{"compound": "lanthanum trihydride", "space_group": "Fm-3m, cubic", "system": "-1% [110] uniaxial strain", "method": "MACE-MPA-0 (machine-learned potential)", "frequency of the lowest Γ-point optical mode (negative values denote imaginary frequencies) [cm-1]": 375.0}
{"compound": "HgZnSTe", "space_group": "R3m", "method": "PBE", "remark": "doubtful: the pseudopotential, basis or grid may have caused an error", "frequency of the lowest Γ-point optical mode (negative values denote imaginary frequencies) [cm-1]": -128.8}
{"compound": "Li6ZnO4", "space_group": "P42/nmc, tetragonal", "system": "(001) in-plane biaxial strain of +1.5%", "method": "PET-OMAD-S (machine-learned potential)", "frequency of the lowest Γ-point optical mode (negative values denote imaginary frequencies) [cm-1]": 130.9}
{"compound": "WMoTe4", "space_group": "P-6m2, hexagonal", "method": "rev-vdW-DF2", "frequency of the lowest Γ-point optical mode (negative values denote imaginary frequencies) [cm-1]": 19.72}
{"compound": "zinc silicon nitride", "space_group": "R3m, rhombohedral", "system": "(0001) in-plane biaxial strain of +0.8%", "method": "PBE", "frequency of the lowest Γ-point optical mode (negative values denote imaginary frequencies) [cm-1]": 165.4}
{"compound": "Ge2P2Te", "system": "sheet, biaxial in-plane strain ε = -2.4%", "method": "LDA", "frequency of the lowest Γ-point optical mode (negative values denote imaginary frequencies) [cm-1]": 15.61}
{"compound": "TiIn", "space_group": "P4/mmm, tetragonal", "method": "PBE", "frequency of the lowest Γ-point optical mode (negative values denote imaginary frequencies) [cm-1]": 159.6}
{"compound": "AgCdN", "space_group": "P-6m2, hexagonal", "method": "SevenNet-l3i5 (machine-learned potential)", "frequency of the lowest Γ-point optical mode (negative values denote imaginary frequencies) [cm-1]": 83.11}
{"compound": "Li2MnN2", "space_group": "P-3m1, trigonal", "method": "PBEsol", "frequency of the lowest Γ-point optical mode (negative values denote imaginary frequencies) [cm-1]": 317.4}
{"compound": "CuAu-I-type Ga2SbAs", "system": "(001) in-plane biaxial strain of -0.5%", "method": "PBE", "frequency of the lowest Γ-point optical mode (negative values denote imaginary frequencies) [cm-1]": 58.72}
{"compound": "MgZnO2", "space_group": "P3m1", "system": "-1.5% uniaxial strain along [11-20]", "method": "PBEsol", "frequency of the lowest Γ-point optical mode (negative values denote imaginary frequencies) [cm-1]": 127.7, "average high-frequency dielectric constant": 3.796, "long-wavelength refractive index n∞ averaged over polarisation directions": 1.948}
{"compound": "L12 LuAl3", "space_group": "Pm-3m", "system": "-1% biaxial strain in the (001) plane", "method": "PBEsol", "frequency of the lowest Γ-point optical mode (negative values denote imaginary frequencies) [cm-1]": 183.9}
{"compound": "CaCu5-type SrCu5", "system": "(0001) in-plane biaxial strain of -3%", "method": "r2SCAN", "frequency of the lowest Γ-point optical mode (negative values denote imaginary frequencies) [cm-1]": 81.21}
{"compound": "MnFeCo6", "space_group": "Fm-3m, cubic", "method": "PET-OMat-S (machine-learned potential)", "frequency of the lowest Γ-point optical mode (negative values denote imaginary frequencies) [cm-1]": 107.3}
{"compound": "InGaPAs", "space_group": "P3m1, trigonal", "system": "uniaxial [0001] strain of -3%, laterally clamped", "method": "PBE", "frequency of the lowest Γ-point optical mode (negative values denote imaginary frequencies) [cm-1]": 48.72}
{"compound": "InS", "system": "sheet, on the lattice of InSe", "method": "PET-OMat-S (machine-learned potential)", "frequency of the lowest Γ-point optical mode (negative values denote imaginary frequencies) [cm-1]": 41.81}
{"compound": "Ba2OCl2", "space_group": "Ibam", "method": "LDA", "frequency of the lowest Γ-point optical mode (negative values denote imaginary frequencies) [cm-1]": 73.21}
{"compound": "CuFe", "space_group": "P-6m2, hexagonal", "method": "SevenNet-0 (machine-learned potential)", "frequency of the lowest Γ-point optical mode (negative values denote imaginary frequencies) [cm-1]": 102.8}
{"compound": "Al6SbAs5", "space_group": "P3m1, trigonal", "method": "GFN1-xTB (tight binding)", "frequency of the lowest Γ-point optical mode (negative values denote imaginary frequencies) [cm-1]": -29.19}
{"compound": "Cu2GaAl2", "space_group": "P3m1", "method": "MACE-MPA-0 (machine-learned potential)", "frequency of the lowest Γ-point optical mode (negative values denote imaginary frequencies) [cm-1]": 92.23}
{"compound": "zirconium silicate", "space_group": "I41md, tetragonal", "method": "LDA", "frequency of the lowest Γ-point optical mode (negative values denote imaginary frequencies) [cm-1]": -124.6, "average high-frequency dielectric constant": 4.621, "long-wavelength refractive index n∞ averaged over polarisation directions": 2.150, "refractive index difference ne − no": 0.049, "measured": "ZrSiO4 (phase not stated): electronic permittivity 3.8 (from refractive index squared); ZrSiO4 (zircon, I41/amd): refractive index 1.92 (visible light), size of the birefringence 0.059 (at 589 nm, high type)"}
{"compound": "trigonal iridium ditelluride", "system": "(0001) in-plane biaxial strain of +1%", "method": "PBE+D3(BJ)", "frequency of the lowest Γ-point optical mode (negative values denote imaginary frequencies) [cm-1]": 118.6}
{"compound": "Zr3TiNb2N6", "space_group": "Pm, monoclinic", "method": "PET-OMAD-S (machine-learned potential)", "frequency of the lowest Γ-point optical mode (negative values denote imaginary frequencies) [cm-1]": 135.2}
{"compound": "In2PSb", "space_group": "P-4m2", "method": "SevenNet-0 (machine-learned potential)", "frequency of the lowest Γ-point optical mode (negative values denote imaginary frequencies) [cm-1]": 53.55}
{"compound": "SnTi2S6", "space_group": "P-3m1", "method": "rev-vdW-DF2", "frequency of the lowest Γ-point optical mode (negative values denote imaginary frequencies) [cm-1]": 29.78}
{"compound": "cesium niobate", "space_group": "Amm2, orthorhombic", "method": "MACE-MPA-0 (machine-learned potential)", "frequency of the lowest Γ-point optical mode (negative values denote imaginary frequencies) [cm-1]": 66.36}
{"compound": "gallium(II) sulfide", "space_group": "R-3m, rhombohedral", "system": "-3% [1-100] uniaxial strain", "method": "PBE+D3(BJ)", "frequency of the lowest Γ-point optical mode (negative values denote imaginary frequencies) [cm-1]": 69.02}
{"compound": "GeSc2Se2Te2", "space_group": "Imm2, orthorhombic", "method": "PET-OMat-S (machine-learned potential)", "frequency of the lowest Γ-point optical mode (negative values denote imaginary frequencies) [cm-1]": -82.94}
{"compound": "Zn3HgS2Se2", "space_group": "Pmm2", "method": "Stillinger-Weber (force field)", "frequency of the lowest Γ-point optical mode (negative values denote imaginary frequencies) [cm-1]": 66.24}
{"compound": "MgPt2In3", "space_group": "R3m, rhombohedral", "method": "PET-OMat-S (machine-learned potential)", "frequency of the lowest Γ-point optical mode (negative values denote imaginary frequencies) [cm-1]": 48.35}
{"compound": "nickel disilicide", "space_group": "Fm-3m, cubic", "system": "(001) in-plane biaxial strain of +1.5%", "method": "PBE", "frequency of the lowest Γ-point optical mode (negative values denote imaginary frequencies) [cm-1]": 288.4}
{"compound": "D019 MgCd3", "space_group": "P63/mmc", "method": "PBEsol", "frequency of the lowest Γ-point optical mode (negative values denote imaginary frequencies) [cm-1]": 69.07}